Calculated properties

Calculations on a surface Si atom (bonded to 4 Ni and Si, and to Pt of the adsorbate; 0.3 Å above the adsorbate-free surface's top heavy atom) beside reacted Pt(MeCp)Me3 (split into C8H13Pt (on Si) and CH3 (on Si)) on bare (010) surface of NiSi (space group Pnma, b < a and b < c) (areal coverage of 0.89 per square nanometer) with r2SCAN+rVV10 (remark: the thin slab distorts; the surface is metastable, as it has a lower form; other products may be lower) yield a minimum bond distance r<sub>min</sub>(Si–Ni) of 2.32 Å, a maximum Si–Ni bond length of 2.55 Å, a bonded Si–Si distance of 2.56 Å and a bond length between surface Si and adsorbate Pt of 2.37 Å.